{"formula": "bare (010)-oriented β-Ga2O3 surface", "case": "surface Ga atom (bonded to 3 O, and to Cl of the adsorbate; 0.2 Å below the adsorbate-free surface's top heavy atom; one of 2 alike) beside reacted AlCl3 (split into AlCl2 (on Ga and O) and Cl (on Ga)), adsorbed at a surface density of 0.73 × 10¹⁴ per cm²", "xc": "r2SCAN ΔSCF on r2SCAN+rVV10 geometries", "remark": "its lab check passed, but had no case like this; the surface is metastable, as it has a lower form; other products may be lower", "binding energy offset of the gallium 2p3/2 photoemission peak from the substrate's own peak [eV]": 0.14, "initial-state Ga 2p3/2 chemical shift referenced to the substrate signal [eV]": 0.22, "Ga 2p3/2 core-level shift from the substrate line (final-state part only) [eV]": -0.08}